Simulation summary

HSE06 predicts that the V_O–La_Zr pair in baddeleyite (zirconium dioxide) (charge 0, spin 1/2, on the O site with 3 Zr at a mean 2.09 Å, about C1 symmetry, nucleus: Zr with 6 O at 2.03 to 2.28 Å, with the most spin) (remark: not checked against measurements; the sign means little, as η is near 1) has a quadrupole coupling eQVzz/h of ⁹¹Zr of 45.9 MHz and a field-gradient asymmetry η of 0.91.

r2SCAN predicts that a Zn atom (bonded to 3 O; 3.95 Å from the defect) at an O vacancy with one H 2.2 Å away (charge -1; as H on metal; the missing O was bonded to 1 Ga and 2 Zn; the metals nearest to the vacant site are In at 1.6 Å, In at 1.8 Å, Ga at 2.5 Å, Zn at 2.6 Å and Zn at 3.2 Å) in a-In–Ga–Zn–O with cation ratio In:Ga:Zn = 2:1:3 (remark: such values missed their lab check; a learned potential made the glass; the structure isn't a minimum in HSE06; metals trap two of the electrons, and in HSE06 such forms are almost never as stable as charge +1; includes a lasting rearrangement of the glass) has a quadrupole coupling C_Q of ⁶⁷Zn of 50.6 MHz and a field-gradient asymmetry η of 0.09.

RPBE//r²SCAN+rVV10 gives the reaction OH* + AcOH → OAc* + H2O (surface group's replacement) on hydroxylated (0001) slab of hexagonal La2O3 bearing 10.0 OH per square nanometer of surface (1.20 nm² cell) (remark: not checked against measurements; no saddle was found; the product isn't quite the equation's) an overall barrier (largest rise from any state to a later one, desorption included) of 0.14 eV.

rev-vdW-DF2//r²SCAN+rVV10 gives the reaction Al* + 3 F* + 2 SiBr4(g) → Al vacancy + AlFBr2(g) + 2 SiFBr3(g) at a top Al atom (originally bonded to 5 F) on α-AlF3, (11-20) surface (1.39 nm² cell) (remark: r2SCAN+rVV10 missed its lab check on which materials etch) an overall reaction energy per atom removed of 3.05 eV.

r²SCAN on HSE06 geometries predicts that the O_N–Al_B pair in h-boron nitride [P63/mmc] (at the measured lattice, charge 0, spin 1/2, about Cs symmetry, nucleus: B with 3 N at 1.44 to 1.45 Å, 2.51 Å from the atom with the most spin, mean of 2 alike) has a quadrupole coupling eQVzz/h of ¹¹B of 3.66 MHz and a net spin on the atom (in its Voronoi cell) of 0.013 electrons.

r²SCAN + transition-state theory with a kT/h prefactor predicts that a normal Si-N bond in the near-interface region of the Si3N4/Si(001) stack (1.7 Å into the amorphous Si3N4 from interface 2, total charge 0, reaction: among the atoms of Si-N + H2, a step that breaks H-H and forms Si-H and N-H) (remark: one path at one site in one model; a more direct path may be much lower; not checked against measurements) has a log10 of the zero-point-corrected forward rate per second (at 125 °C) of -17.9, a log10 of the zero-point-corrected forward rate per second (at 400 °C) of -5.1, a log10 of the zero-point-corrected reverse rate per second (at 125 °C) of -0.1 and a log10 of the zero-point-corrected reverse rate per second (at 400 °C) of 5.5.

harmonic transition-state theory on rev-vdW-DF2 predicts that the reaction Ru(acac)2(CO)2* → Ru(acac)2(CO)* + CO* on Ru(0001) precovered with 5.7 NH per nm² (1.59 nm² cell, acac: acetylacetonate) (remark: this method missed its lab check on clean surfaces' barriers; may be too fast, as any rise to the separated fragments isn't counted) has a log10 of the forward rate constant in s⁻¹ (200 °C) of 9.7, a log10 of the forward rate constant in s⁻¹ (300 °C) of 10.1 and a log10 of the forward rate constant in s⁻¹ (400 °C) of 10.4.

HISS gives Si on N's site next to interstitial H in beta-Si3N4 [P63/m] (on the N site with 3 Si neighbours at a mean 1.74 Å, net spin 0 μB at charge +2 and 1 μB at charge +1, in a metastable form at charge +2) (remark: one charge is never the lowest (negative U); the pair isn't bound at some charges; such values missed their lab check) a vertical emission energy if radiative (electron capture at charge +2) of 2.84 eV, a vertical photoionization energy (electron release from charge +1) of 6.26 eV, a vertical emission energy if radiative (hole capture at charge +1) of 0.36 eV and a vertical photoionization energy (hole release from charge +2) of 3.79 eV.

LAK on r²SCAN geometries predicts that a Zn atom (bonded to 4 O; to 5 O without the defect; 2.55 Å from the defect) at an O vacancy (charge +2; the missing O was bonded to 1 Ga and 3 Zn; nearest metals Zn at 2.3 Å, Zn at 2.5 Å, Zn at 2.6 Å, Ga at 2.8 Å and Zn at 3.2 Å) in amorphous In-Ga-Zn oxide (In:Ga:Zn = 1:3:6) (remark: such values missed their lab check; a learned potential made the glass; includes a lasting rearrangement of the glass) has a quadrupole coupling C_Q of ⁶⁷Zn of 26.2 MHz.

HSE06 predicts that a vacancy of O next to interstitial H in monoclinic HfO2 [P21/c] (on the O site with 3 Hf neighbours at a mean 2.08 Å, net spin 1 μB at charge +2 and 0 μB at charge +1, in a metastable form at charge +2) (remark: one charge is never the lowest (negative U); the pair isn't bound at some charges; such energies were too low in their lab check) has a vertical emission energy if radiative (electron capture at charge +2) of 4.46 eV.

PBEsol at r²SCAN's lattice predicts that the Be_i–In_Ga pair in hexagonal gallium nitride (charge +2, Cs symmetry) has a mean distance from Be to 3 N neighbours (for the defect's Be) of 1.669 Å.

rev-vdW-DF2 gives the reaction SiBr* + H* → HBr* + Si* on Si-terminated HfSi(210) (axes b < c < a) (remark: not checked against measurements) a reaction energy (each species adsorbed separately) of 1.05 eV.

B2GP-PLYP-D3(BJ)//ωB97X-D3(BJ) gives the gas-phase dissociative electron attachment e⁻ + WHEt5 → WEt5⁻ (rearranged) + H (remark: not checked against measurements) a thermochemical threshold energy at 0 K of 1.35 eV.

r2SCAN predicts that MgZnO2:Mo (space group Pmc2₁) with Mo substituting 12.5% of Zn, [Mo_Zn] = 2.6×10²¹ cm⁻³ (ordered alloy, periodic array of neutral dopants, at the undoped r2SCAN lattice, site symmetry m, no spin-orbit coupling) (remark: not checked against measurements; the host is distorted throughout the cell; another form is close in energy, and other methods may prefer it; the valence band edge is ill-defined) has a mean energy of the lowest majority-spin Mo d level in the conduction band (above the valence band edge) of 3.64 eV, a bottom of the lowest majority-spin Mo d level in the conduction band (above the valence band edge) of 3.56 eV, a top of the lowest majority-spin Mo d level in the conduction band (above the valence band edge) of 3.71 eV, a filling of the lowest majority-spin Mo d level in the conduction band of 0.0 % and a share on Mo of the lowest majority-spin Mo d level in the conduction band of 71 %.

HSE06 predicts that Ca on Al's site in wurtzite AlN [P63mc] (charge 0, spin 1/2, about Cs symmetry, nucleus: N with 3 Al at 1.90 to 1.94 Å and 1 Ca at 2.22 Å, with the most spin) has a net p spin on the atom (in its PAW sphere) of 0.492 electrons.

r²SCAN on HSE06 geometries predicts that the H_i–B_In pair in zinc-blende indium phosphide (charge 0, spin 1/2, about C3v symmetry, nucleus: In with 4 P at 2.55 to 2.58 Å, 6.67 Å from the atom with the most spin, mean of 3 alike) (remark: this charge is never the stable one; the isotropic part lacks core polarization; in a test radical the isotropic part was over 25% off the all-electron value) has an isotropic ¹¹⁵In hyperfine coupling a of 73.9 MHz and an axial ¹¹⁵In hyperfine coupling b (A∥ = a + 2b) of 4.28 MHz.

r²SCAN ΔSCF predicts that the Si_Al–Si_Al pair in zinc-blende aluminum arsenide [F-43m] (charge 0, atom: As with 1 Si at 2.34 Å and 2 Al at 2.46 Å, 2.3 Å from the defect) (remark: such values missed their lab check; one k-point can split like atoms by about 0.3 eV) has a core-level As 3d binding-energy shift (relative to the perfect crystal) of -0.27 eV, an initial-state part of the As 3d shift (relative to the perfect crystal) of -0.21 eV and a final-state (screening) part of the As 3d shift (relative to the perfect crystal) of -0.06 eV.

r²SCAN on r²SCAN+rVV10 geometries predicts that a surface Cu atom (bonded to 9 Cu, and to N of the adsorbate; 0.3 Å above the adsorbate-free surface's top heavy atom; one of 2 alike) beside intact adsorbed Hf(NEtMe)4 on bare Cu(111) surface (coverage 0.67 per nm²) has a Bader charge of Cu (ground state) of 0.07 e and a Bader charge of Cu (with the core hole, counting its charge) of 0.56 e.

HSE06 predicts that an O vacancy with added N near the Al2O3/Al0.25Ga0.75N(0001) interface (1.1 Å into the amorphous Al2O3 from interface 2, the N face, (000-1), of Al0.25Ga0.75N against Al2O3) (remark: one site in one model) has a net spin moment (charge state +1) of 0.00 μB, a length of the N atom's shortest bond, to N (charge state +1) of 1.594 Å and an intrinsic atomic orbital (IAO) charge of the N atom (charge state +1) of -0.73 e.

r²SCAN+rVV10//rev-vdW-DF2 predicts that the reaction SiH3N(CH3)2* → N(CH3)2* + SiH3* on Ni/Si-terminated NiSi(111) precovered with 1.9 (EtCp) per nm² (1.54 nm² cell) (remark: the same calculation in rev-vdW-DF2 missed its lab check on clean surfaces' barriers; any barrier to entering the layer is left out) has an energy of the transition state relative to the gas-phase reactant of -0.61 eV.

r²SCAN+rVV10 predicts that the point defect B_Mo in molybdite (molybdenum(VI) oxide) (remark: the spin is unsure) has a unpaired electrons (charge +2) of 1, a unpaired electrons (charge +1) of 2, a unpaired electrons (charge 0) of 1, a unpaired electrons (charge -1) of 0.0, a unpaired electrons (charge -3) of 0.0 and a local moment on the B atom (charge +2, in its PAW sphere) of 0.00 μB.

HSE06-D3(BJ)//r²SCAN+rVV10 gives the etch step Cl2(g) → Cl (on a further Si) + Cl (on a further Si), with the surface's Si-Si and Si-Si parted, and Si-F formed (the first reaction of Cl2 near the Si-Si back bond of (*Si)SiF3; once the site has reacted with 2 F2) on F/Si(111) at a coverage of one F on every top-layer Si atom (1.15 nm² cell) (remark: r2SCAN+rVV10 missed its lab check on barriers; a ligand bridges two atoms, which the equation doesn't show; an adsorbed atom starts beneath the surface; another bond may react more easily) a reverse barrier of 1.68 eV.

rev-vdW-DF2 predicts that IrCl3 adsorbed on Si-terminated IrSi(011) (axes b < a < c) precovered with 3.8 N(CH3)2 per nm² (1.57 nm² cell) (remark: this method missed its lab check on clean surfaces; the layer rearranges into a higher form than its reference, and a lower one may exist; an adsorbed state may be short-lived; it may split as it lands) has an adsorption energy (negative if bound) of -4.14 eV.

LC-ωPBE-D3(BJ)/SMD//B3LYP-D4 with no outer waters gives the aqueous conversion of [Sn(C2O4)(OH)]⁻ (distorted trigonal pyramidal, singlet, ligand bound by 2 carboxyl O) to [Sn(C2O4)(OH)(H2O)]⁻ (seesaw, singlet, ligand bound by 2 carboxyl O) (balanced by liquid water; ligand, in any protonation state: oxalate) (remark: not checked against measurements) a standard Gibbs energy change at 25 °C of 10.6 kJ/mol.